First-principles data

- beta-Ga$_{2}$O$_{3}$ (C2/m), Re substituting for Ga, charge state +3, total spin 1/2, Ga site with CN = 6 (avg. Ga–O 2.00 Å), point group ≈ Cs: r2SCAN on HSE06 geometries combined contribution of all gallium atoms to the net spin magnetisation 0.05 electrons, combined contribution of all oxygen atoms to the net spin magnetisation 0.22 electrons, combined contribution of all rhenium atoms to the net spin magnetisation 0.73 electrons
- HfZrO4 (Pc), Ga on Hf's site next to interstitial H, polar orthorhombic phase, Hf and Zr in alternate (001) planes, charge -1, spin 1/2, about C1 symmetry: HSE (remark: this charge is never the stable one) combined contribution of all gallium atoms to the net spin magnetisation 0.32 electrons, combined contribution of all hydrogen atoms to the net spin magnetisation 0.23 electrons, combined contribution of all hafnium atoms to the net spin magnetisation 0.02 electrons, combined contribution of all oxygen atoms to the net spin magnetisation 0.38 electrons, combined contribution of all zirconium atoms to the net spin magnetisation 0.04 electrons
- GaP, Zn–H complex (Zn$_{Ga}$–H$_{i}$), q = -1, S = 1/2, approximate Cs symmetry: DD-PBE0 on HSE06 geometries (remark: this charge is never the stable one) combined contribution of all gallium atoms to the net spin magnetisation 0.41 electrons, combined contribution of all hydrogen atoms to the net spin magnetisation 0.20 electrons, combined contribution of all phosphorus atoms to the net spin magnetisation 0.36 electrons, combined contribution of all zinc atoms to the net spin magnetisation 0.03 electrons